DFT results

Task: estimate the r2SCAN with spin–orbit coupling result for Rb3AcSb2O6 (space group P-3m1).
Answer: spin splitting of the valence band 0.00 meV, VB spin-splitting coefficient α 0.00 eV Å, conduction-band spin splitting Δ_c 0.00 meV and linear spin-splitting coefficient of the conduction band 0.00 eV Å

Task: estimate the r2SCAN with spin–orbit coupling result for Nb3BaO7N (space group Cm).
Answer: spin splitting of the valence band 8 meV and conduction-band spin splitting Δ_c 0.00 meV

Task: estimate the r2SCAN with spin–orbit coupling result for AgSb2 (space group P2_1/c).
Answer: spin splitting of the valence band 0.00 meV, VB spin-splitting coefficient α 0.00 eV Å, conduction-band spin splitting Δ_c 0.00 meV and linear spin-splitting coefficient of the conduction band 0.00 eV Å

Task: estimate the r2SCAN with spin–orbit coupling result for AlLiRb2Br6 (space group P-3m1).
Answer: spin splitting of the valence band 0.00 meV, VB spin-splitting coefficient α 0.00 eV Å, conduction-band spin splitting Δ_c 0.00 meV and linear spin-splitting coefficient of the conduction band 0.00 eV Å

Task: estimate the r2SCAN with spin–orbit coupling result for ZnCdCl4 (space group C2/m).
Answer: spin splitting of the valence band 0.00 meV, VB spin-splitting coefficient α 0.00 eV Å, conduction-band spin splitting Δ_c 0.00 meV and linear spin-splitting coefficient of the conduction band 0.00 eV Å

Q: What does r2SCAN with spin–orbit coupling give for AlAgNa2As2 (space group Ibam)?
A: The spin splitting of the valence band is 0.00 meV, the VB spin-splitting coefficient α is 0.00 eV Å, the conduction-band spin splitting Δ_c is 0.00 meV and the linear spin-splitting coefficient of the conduction band is 0.00 eV Å.

Q: What does r2SCAN with spin–orbit coupling give for Sc2K2As2O (space group I4/mmm)?
A: The spin splitting of the valence band is 0.00 meV, the VB spin-splitting coefficient α is 0.00 eV Å, the conduction-band spin splitting Δ_c is 0.00 meV and the linear spin-splitting coefficient of the conduction band is 0.00 eV Å.

Q: What does r2SCAN with spin–orbit coupling give for Zn2NaBO4 (space group I-42m)?
A: The spin splitting of the valence band is 0.00 meV and the conduction-band spin splitting Δ_c is 0.00 meV.

Q: What does r2SCAN with spin–orbit coupling give for UNa2B2O7 (space group C2/c)?
A: The spin splitting of the valence band is 0.00 meV, the VB spin-splitting coefficient α is 0.00 eV Å, the conduction-band spin splitting Δ_c is 0.00 meV and the linear spin-splitting coefficient of the conduction band is 0.00 eV Å.

Task: estimate the r2SCAN with spin–orbit coupling result for CeNa2K2S4 (space group C2/m).
Answer: spin splitting of the valence band 0.00 meV, VB spin-splitting coefficient α 0.00 eV Å, conduction-band spin splitting Δ_c 0.00 meV and linear spin-splitting coefficient of the conduction band 0.00 eV Å

Q: What does r2SCAN with spin–orbit coupling give for Bi2OS2 (space group C2/m)?
A: The spin splitting of the valence band is 0.00 meV, the VB spin-splitting coefficient α is 0.00 eV Å, the conduction-band spin splitting Δ_c is 0.00 meV and the linear spin-splitting coefficient of the conduction band is 0.00 eV Å.

Q: What does r2SCAN with spin–orbit coupling give for MgSbS2I (space group C2/m)?
A: The spin splitting of the valence band is 0.00 meV, the VB spin-splitting coefficient α is 0.00 eV Å, the conduction-band spin splitting Δ_c is 0.00 meV and the linear spin-splitting coefficient of the conduction band is 0.00 eV Å.

Q: What does r2SCAN with spin–orbit coupling give for Ga2KRbF8 (space group I-4)?
A: The spin splitting of the valence band is 0.00 meV and the conduction-band spin splitting Δ_c is 0.00 meV.

Task: estimate the r2SCAN with spin–orbit coupling result for Ni3Ta2S8 (space group Pbam).
Answer: spin splitting of the valence band 0.00 meV, VB spin-splitting coefficient α 0.00 eV Å, conduction-band spin splitting Δ_c 0.00 meV and linear spin-splitting coefficient of the conduction band 0.00 eV Å

Q: What does r2SCAN with spin–orbit coupling give for Hf7Ba2O16 (space group R-3)?
A: The spin splitting of the valence band is 0.00 meV, the VB spin-splitting coefficient α is 0.00 eV Å, the conduction-band spin splitting Δ_c is 0.00 meV and the linear spin-splitting coefficient of the conduction band is 0.00 eV Å.

Task: estimate the r2SCAN with spin–orbit coupling result for AgCdInF6 (space group P42nm).
Answer: spin splitting of the valence band 0.00 meV and conduction-band spin splitting Δ_c 0.00 meV

Q: What does r2SCAN with spin–orbit coupling give for NaGeNbO5 (space group C2/c)?
A: The spin splitting of the valence band is 0.00 meV, the VB spin-splitting coefficient α is 0.00 eV Å, the conduction-band spin splitting Δ_c is 0.00 meV and the linear spin-splitting coefficient of the conduction band is 0.00 eV Å.

Q: What does r2SCAN with spin–orbit coupling give for CsAu(NH3) (space group C2/c)?
A: The spin splitting of the valence band is 0.00 meV, the VB spin-splitting coefficient α is 0.00 eV Å, the conduction-band spin splitting Δ_c is 0.00 meV and the linear spin-splitting coefficient of the conduction band is 0.00 eV Å.

Task: estimate the r2SCAN with spin–orbit coupling result for PbTlBr3 (space group R3c).
Answer: spin splitting of the valence band 36 meV, VB spin-splitting coefficient α 0.58 eV Å, conduction-band spin splitting Δ_c 260 meV and linear spin-splitting coefficient of the conduction band 1.7 eV Å

Q: What does r2SCAN with spin–orbit coupling give for AlInO3 (space group P6_3/mmc)?
A: The spin splitting of the valence band is 0.00 meV, the VB spin-splitting coefficient α is 0.00 eV Å, the conduction-band spin splitting Δ_c is 0.00 meV and the linear spin-splitting coefficient of the conduction band is 0.00 eV Å.

Task: estimate the r2SCAN with spin–orbit coupling result for InTlRbCl3 (space group C2/m).
Answer: spin splitting of the valence band 0.00 meV, VB spin-splitting coefficient α 0.00 eV Å, conduction-band spin splitting Δ_c 0.00 meV and linear spin-splitting coefficient of the conduction band 0.00 eV Å

Task: estimate the r2SCAN with spin–orbit coupling result for In2Na2SeS3 (space group C2).
Answer: spin splitting of the valence band 0.00 meV, VB spin-splitting coefficient α 0.12 eV Å, conduction-band spin splitting Δ_c 0.00 meV and linear spin-splitting coefficient of the conduction band 0.08 eV Å

Task: estimate the r2SCAN with spin–orbit coupling result for InBO3 (space group Pnma).
Answer: spin splitting of the valence band 0.00 meV, VB spin-splitting coefficient α 0.00 eV Å, conduction-band spin splitting Δ_c 0.00 meV and linear spin-splitting coefficient of the conduction band 0.00 eV Å

Task: estimate the r2SCAN with spin–orbit coupling result for thallium metaborate (space group P4_1).
Answer: spin splitting of the valence band 18 meV, conduction-band spin splitting Δ_c 10 meV and linear spin-splitting coefficient of the conduction band 0.18 eV Å